* Ni2Si in Pnma, Li on Si's site: DFT (r2SCAN) (remark: not checked against measurements) solution energy (against bulk Li and bulk Si) 0.96 eV
* Al3Ti in I4/mmm, no. 139, bound P–vacancy pair, with the vacancy on the Al site,, lowest-energy Al site, P coordinated by 4 Ti and 8 Al, vacancy formation energy included, P referenced to P2 gas and Al to the pure element: RPBE on rescaled r²SCAN geometries (remark: not checked against measurements) solution energy (without zero-point energy) -1.06 eV, solution energy (with zero-point energy from r2SCAN) -1.04 eV
* Fe dissolved interstitially in low-k organosilicate glass (SiCOH) with two CH3 groups for every three Si, charge q = -1, EF − E_VBM = Eg/2, mean of the per-cell minimum-energy sites: DFT (r2SCAN) (remark: not checked against measurements; the glass is a bond-switching model) solution energy (against bulk Fe) 5.35 eV, solution energy (against a free Fe atom) 0.72 eV
* Ta in P42/mnm, no. 136, He–vacancy complex, the lowest of the inequivalent Ta sites, He next to 2 Ta, including the vacancy's formation, He taken from He gas: DFT (r2SCAN) (remark: not checked against measurements) solution energy (without zero-point energy) 4.88 eV, solution energy (with zero-point energy) 4.94 eV
* TiAlN2 in I41/amd, B trapped at a vacancy of N, B next to 3 Ti and 3 Al, including the vacancy's formation, B taken from B2H6 with release of H2, removed N referred to the pure element: RPBE on rescaled r²SCAN geometries (remark: not checked against measurements) solution energy (without zero-point energy) 3.15 eV, solution energy (with zero-point energy from r2SCAN) 2.86 eV
* TaTiN2 in I41/amd, no. 141, Mn incorporated on the Ta sublattice, alloy with an ordered atomic arrangement: DFT (r2SCAN) (remark: not checked against measurements) solution energy (against bulk Mn and bulk Ta) 0.56 eV
* W in Im-3m, Y on W's site: RPBE on r²SCAN geometries (remark: not checked against measurements) solution energy (against bulk Y) 2.13 eV
* an extra Co atom in amorphous Zr2Al2O7, charge -1, Fermi level at mid-gap, mean over cells' lowest sites: HSE06 on r²SCAN geometries (remark: not checked against measurements; a learned potential made the glass) solution energy (against a free Co atom) 0.70 eV